First-principles data

When three-coordinate F next to Sn in the HfO2 layer of a HfO2 (5 nm)/SiO2 (3.4 nm) gate stack is calculated with r2SCAN (Freysoldt), the binding energy Eb is 0.0293 eV, the memory window is 3.79 V, the log10 of the retention time in seconds is 5.71 and the log10 of the erase time in seconds is -2.92.